At the RPBE ΔSCF on r²SCAN+rVV10 geometries level, a surface Al atom (bonded to 6 Ni and 4 Al, and to I of the adsorbate; 0.1 Å below the adsorbate-free surface's top heavy atom) beside reacted HI (split into I (on Al and Ni) and H (on Ni)) on pristine NiAl (110) facet (θ = 1.08 nm⁻²) (remark: its lab check passed, but had no case like this; other products may be lower) shows an Al 2p3/2 BE shift from the substrate signal of 0.54 eV.
At the rev-vdW-DF2 level, the reaction Al(Me-amd)* → Al* + Me-amd* on Ru(0001) (Me-amd: N,N'-dimethylacetamidinate) (remark: this method missed its lab check) shows a forward activation barrier from the adsorbed reactant of 0.65 eV.
According to optB88-vdW//rev-vdW-DF2, splitting of adsorbed cyclo[CH(SiH2)CHCHCHCH] into adsorbed Cp and adsorbed SiH2 on the Si-terminated (10-12) facet of NbSi2 (remark: not checked against measurements) has a reaction energy with each species adsorbed separately of 0.31 eV.
According to PBEsol ΔSCF on HSE06 geometries, an O atom (bonded to 1 Si at 1.59 Å and 1 Ga at 1.78 Å with an angle of 125°; 1.0 Å into the amorphous SiO2 from the interface at the metal face (0001) of Al0.25Ga0.75N) in a stack of Al0.25Ga0.75N capped with SiO2 on its polar surfaces (remark: atoms' shifts narrowly missed their lab check; one small model of the interface) has an O 1s binding energy shift relative to the average inside the amorphous SiO2 of -1.51 eV, an initial-state ΔBE(O 1s) vs. mean line in the a-SiO2 interior of -0.72 eV and a final-state term of ΔEB(O 1s) relative to the mean line inside the a-SiO2 of -0.79 eV.
At the ωB97M-V//r²SCAN+rVV10 level, the reaction O-H* + (O)2Zr(NMe2)2* → (O)3Zr(NMe2)* + HNMe2 (later ligand exchange; following O-H* + Zr(NMe2)4 → O-Zr(NMe2)3* + HNMe2 and then O-H* + O-Zr(NMe2)3* → (O)2Zr(NMe2)2* + HNMe2; the grafted Zr is bonded to two O of the surface) on amorphous SiO2 with 4.1 OH groups per square nanometer (1.45 nm² surface cell) (remark: r2SCAN+rVV10 missed its lab check on barriers; may be largely strain; no saddle was found; one patch of a glass that a learned potential made) shows an overall activation energy, largest rise from any state to a later one, with desorption included of 1.06 eV.
At the PBE0-D3(BJ)/SMD//B3LYP-D4 level, the aqueous cleavage of the Ge-O bond of GeH2(SiH3)-OH (a cluster model of SiGe) by OH⁻ (associative pathway, 3 additional explicit waters, etchant concentration 1 mol/L) (remark: this method missed its lab check; the change with temperature is unreliable) shows a log10(k_Eyring/s⁻¹) per bond at 80 °C with 1 mol/L etchant of 5.3.
At the r²SCAN+rVV10 level, the reaction Mo(C6H6)2 → C12H11Mo* + H* (by C-H scission, on the surface's metal atoms) on TiN(100) (clean surface) (1.16 nm² supercell) (remark: not checked against measurements; a structure isn't fully relaxed) shows a ΔEr for forming the adsorbed products from the non-interacting reactants, with the surface annealed of -2.59 eV.
At the r²SCAN+rVV10//rev-vdW-DF2 level, an adlayer of atomic F on Si-terminated ZrSi2(021) (axes c < a < b) (0.92 nm² cell) (remark: not checked against measurements; the surface itself rearranges; lies above a mixture of thinner and denser layers in rev-vdW-DF2) shows an E_form per adsorbate (mean, 8.7 nm⁻², F2(g) reference) of -4.26 eV.
At the PBE0-D3(BJ)/SMD//B3LYP-D4 with no outer waters level, the formation of [Co(NH3)4(H2O)2]³⁺ from [Co(NH3)3(H2O)3]³⁺ and NH3 in water with loss of H2O (remark: the same calculation in ωB97M-V/SMD missed its lab check; the method's mean absolute error on like measurements is 8.8 log units; a species may have a lower form) shows a log10 of the association constant at 25 °C of 9.6.
According to scalar-relativistic MP2, an isolated system of one neutral lithium atom and one neutral chlorine atom (lowest state found, referenced to the free atoms) (remark: not checked against measurements) has a pair potential V(r) at r = 0.125 Å of 2809.9 eV, a pair potential V(r) at r = 0.15 Å of 2084.8 eV, a pair potential V(r) at r = 0.2 Å of 1279.1 eV, a pair potential V(r) at r = 0.25 Å of 857.1 eV, a pair potential V(r) at r = 0.3 Å of 598.2 eV and a pair potential V(r) at r = 0.35 Å of 425.2 eV.
According to transition-state theory on rev-vdW-DF2//r²SCAN+rVV10, the reaction O-H* + HfCl4 → O-HfCl3* + HCl at a full inhibitor layer of aniline (bound by aniline + OH* → C6H6N* + H2O; 2.7 per nm²), less one molecule per cell, on a-MoO3 with 4.1 OH/nm² (Mo native oxide model) (lateral cell area 1.46 nm², under 10 Pa of gas) (remark: not checked against measurements; a structure isn't fully relaxed; from a constrained structure, not a true saddle; one patch of a glass that a learned potential made; with estimated vibrations) has a log10 of net reaction events per site per second at 150 °C, disregarding competing reactions of 4.2, a log10 of net reaction events per site per second at 250 °C, disregarding competing reactions of 4.1 and a log10 of net reaction events per site per second at 350 °C, disregarding competing reactions of 4.0.
At the rev-vdW-DF2//r²SCAN+rVV10 level, the etch step (*Ge)(*Si)SiF2 + HF(g) → (*Si)SiF3 + *GeH (HF breaking the Si-Ge back bond; once the site has reacted with 1 HF) on Si0.5Ge0.5(100)-(2×1) surface, each dimer atom capped by one H (Si centre initially coordinated by F at 1.60 and 1.60 Å, Si at 2.35 Å and Ge at 2.38 Å, 1.22 nm² supercell) (remark: not checked against measurements; one random arrangement of the alloy) shows an adsorption energy E_ads prior to reaction, with negative values for exothermic adsorption of -0.15 eV and an energy of reaction, separated reactants to product of -0.90 eV.
At the r²SCAN on HSE06 geometries level, a pair made of a Zn monovacancy and Mg substituting for Zn (V(Zn)–Mg(Zn)) in ZnO (zinc oxide) (q = 0, S = 1, approximate C1 symmetry) shows an integrated spin density summed over all Mg sites of 0.00 electrons, an integrated spin density summed over all O sites of 1.83 electrons and an integrated spin density summed over all Zn sites of 0.17 electrons.
According to r2SCAN, Ru substituting for Ga (Ru(Ga)) in CuAu-ordered Ga0.5Al0.5As (ordered phase of the alloy) has a QTAIM charge of the Ru atom with the defect in the +1 charge state of 0.15 e, a QTAIM charge of the Ru atom with the defect in the 0 charge state of 0.14 e, a QTAIM charge of the Ru atom with the defect in the -1 charge state of 0.10 e and a QTAIM charge of the Ru atom with the defect in the -2 charge state of 0.06 e.
At the PBEsol level, a substitutional Zn dopant (Zn(Al)) in Al (aluminum) (remark: this method missed its lab check) shows a V_rel of -1.8 Å3, a dE_f/dε for biaxial strain in the (111) plane, tension positive of 10 meV/% and a strain derivative of the defect formation energy under uniaxial tension along [100] of 3 meV/%.
At the transition-state theory on r²SCAN+rVV10 level, the reaction N-H* + Ti(NMe2)4 → N-Ti(NMe2)3* + HNMe2 (first ligand exchange) on β-Si3N4(0001) with 6.0 NH2 and 6.0 NH per nm² (1.50 nm² cell) (remark: this method missed its lab check on barriers) shows a common logarithm of the rate constant in s⁻¹ for the adsorbed reactant to cross the barrier at 100 °C of -2.0, a common logarithm of the rate constant in s⁻¹ for the adsorbed reactant to cross the barrier at 200 °C of 1.1, a common logarithm of the rate constant in s⁻¹ for the adsorbed reactant to cross the barrier at 300 °C of 3.2 and a common logarithm of the rate constant in s⁻¹ for the adsorbed reactant to cross the barrier at 400 °C of 4.6.
At the r²SCAN+rVV10 level, an orthorhombic (Pca2_1) Hf0.5Zr0.5O2(001) ferroelectric capacitor with W(110) electrodes at zero bias (8 cation planes thick, ordered alloy, bcc W strained to fit the film, abrupt single-domain model, polarization counted from cubic fluorite, with Ta in place of all the outermost cations and 1/2 O added for each outermost cation at its top interface, polarized away from the top interface, at the interface that the polarization points toward) (remark: not checked against measurements) shows a number of contacts from film O to electrode W, normalized by interface area of 8.8 per nm², a min. contact length (film O to electrode W) of 2.02 Å, a mean separation of film O and electrode W atoms in contact across the interface of 2.09 Å, a number of contacts from film Zr to electrode W, normalized by interface area of 15.1 per nm², a min. contact length (film Zr to electrode W) of 2.83 Å and a mean separation of film Zr and electrode W atoms in contact across the interface of 3.27 Å.
At the DD-PBE0 + transition-state theory with r²SCAN prefactors level, amorphous InGaZnO4 with an O vacancy (sample #5, 168 atoms) (remark: a learned potential made the glass; not checked against measurements; corrected for the glass's own relaxation) shows a lg(D / cm² s⁻¹) at 100 °C, Fermi level at EC, with trapping at charge 0 of -23.0, a lg(D / cm² s⁻¹) at 200 °C, Fermi level at EC, with trapping at charge 0 of -18.3, a lg(D / cm² s⁻¹) at 300 °C, Fermi level at EC, with trapping at charge 0 of -15.2 and a lg(D / cm² s⁻¹) at 400 °C, Fermi level at EC, with trapping at charge 0 of -13.0.
At the r²SCAN+rVV10 level, a 6-atom Ir cluster on W(110) (lowest heaped or upright form) shows a closest Ir···Ir contact within the cluster of 2.52 Å, a minimum distance to surface W atoms of 2.43 Å, a sum of the Bader charges of the cluster atoms of -3.50 e, a sum of the Hirshfeld spin moments of the cluster atoms of 0.6 Bohr magnetons and a cluster adhesion energy referenced to the unrelaxed gas-phase cluster in its supported shape (positive means bound) of 25.75 eV.
At the DD-r²SCAN level, F substituting for O (F(O)) in ordered Hf0.5Zr0.5O2 (Pc) (ordered alloy, ground-state structure in each charge state) (remark: the supercell may bias an open shell's anisotropy; not checked against measurements) shows an algebraically smallest eigenvalue of Pij, the elastic dipole tensor, in the 0 charge state (positive if the crystal expands) of 1.0 eV, an intermediate principal elastic dipole component, charge 0 (sign convention: positive = expansive) of 3.6 eV and a largest principal value of the elastic dipole tensor in charge state 0 (positive for lattice expansion) of 8.8 eV.
At the scalar-relativistic r²SCAN level, an isolated system of one neutral hafnium atom and one neutral tungsten atom (minimum-energy electronic state among those found) shows an E(HOMO) at a distance of 0.4 Å of -3.48 eV, an E(HOMO) at a distance of 0.45 Å of -3.20 eV, an E(HOMO) at a distance of 0.5 Å of -2.14 eV, an E(HOMO) at a distance of 0.6 Å of -4.77 eV, an E(HOMO) at a distance of 0.7 Å of -5.05 eV and an E(HOMO) at a distance of 0.8 Å of -6.00 eV.
At the harmonic transition-state theory on RPBE//rev-vdW-DF2 level, the reaction Al(CH3CH(CH3)O)I* → AlI* + CH3CH(CH3)O* on Al-terminated γ-TiAl(110) shows a log10(kf/s⁻¹) at 200 °C of 4.3, a log10(kf/s⁻¹) at 300 °C of 5.7, a log10(kf/s⁻¹) at 400 °C of 6.8 and a log10(k_rev/s⁻¹) at 300 °C, per site at unit coverages of 8.3.
At the r2SCAN level, a single interstitial Co atom in a-Al2O3 (charge state q = -1, electron chemical potential at midgap, average over the cells' most stable sites) (remark: not checked against measurements; a learned potential made the glass; the glass settled further in some cells) shows a solution energy relative to bulk Co of 4.32 eV and a solution energy with a gas-phase Co atom as reference of -0.31 eV.
According to r²SCAN+rVV10//rev-vdW-DF2, the decomposition SiClF* → SiCl* + F* over Ni-terminated δ-Ni2Si(100), indexed with b < a < c (remark: the same calculation in rev-vdW-DF2 missed its lab check) has a forward activation barrier from the adsorbed reactant of 1.18 eV.